Calculated properties

| Crystal | Space group | Case | Functional | Substitution energy [eV] |
|---|---|---|---|---|
| Sc4As3Se | Cmmm | Te substituting for Se, 1 in 4 | r2SCAN meta-GGA | 1.31 |